glassy InGaZnO$_{4}$, O atom (bonded to 2 In, 1 Ga and 1 Zn; 3.03 Å from the defect) at an O vacancy (charge +2; the missing O was bonded to 1 Ga and 2 Zn; nearest metals Zn at 2.6 Å, Zn at 2.8 Å, Zn at 2.9 Å, Ga at 2.9 Å and Ga at 3.5 Å) by LAK on r2SCAN geometries (remark: such values missed their lab check; a learned potential made the glass) -> NQCC C_Q for ¹⁷O -4.54 MHz